Computed values

HCOOH* → COOH* + H* on Ru(0001) at a MeCp precoverage of 1.9 nm⁻², slab cell with a surface area of 1.59 nm² / rev-vdW-DF2 (remark: this method missed its lab check on clean surfaces' barriers; the clean surface's cell may differ in width) / TS energy shift, covered minus clean surface, gas-referenced: 0.03 eV
thermal ALD of CuAl2 on Al/Cu-terminated θ-CuAl2(101) from Cu(acac)2, then Al(C2H5)3, doses: 10 Pa for 2 s then 100 Pa for 10 s, with 5 s purges, acac: acetylacetonate / a mean-field microkinetic model on r²SCAN+rVV10//rev-vdW-DF2 (worse than guessing on published processes) (remark: this model missed its lab check; growth from the precursor alone may be false; the precursor already loosens a ligand as it lands; the model has no sink for the precursor's carbon, so any that stays limits growth; saturation is unsure, as dense layers rebuild the surface; no growth of CuAl2, with solid Al2O3 favoured; that may be false, as this functional puts deposition too far uphill) / net number of Al atoms deposited per unit area per cycle at 100 °C: 0.00 atoms/nm² / net number of Cu atoms deposited per unit area per cycle at 100 °C: 0.00 atoms/nm²
4H-SiC, N_i-Ti_Si, 4H polytype, charge +2, spin 1/2, on the quasi-cubic site of Si, about Cs symmetry, nucleus: Si with 1 N at 1.83 Å and 3 C at 1.83 to 1.88 Å, 1.83 Å from the atom with the most spin / HSE06 (remark: the isotropic part lacks core polarization) / ²⁹Si A-tensor principal component of least magnitude: 11.8 MHz / median-magnitude eigenvalue of A(²⁹Si): 11.9 MHz / ²⁹Si A-tensor eigenvalue of greatest magnitude: 12.4 MHz
three-reactant thermal ALD of tungsten on the W(110) facet, with a WO2Cl2 dose, then a CH3CH2I dose, then a H2 dose, doses: 10 Pa for 2 s then 100 Pa for 10 s then 100 Pa for 10 s, with 5 s purges / a mean-field microkinetic model on rev-vdW-DF2 (worse than guessing on published processes) (remark: this model missed its lab check; saturation is unsure, as dense layers rebuild the surface; no growth of W, with solid W17O47 favoured; that may be false, as this functional puts deposition too far uphill) / net number of W atoms deposited per unit area per cycle at 200 °C: 0.00 atoms/nm²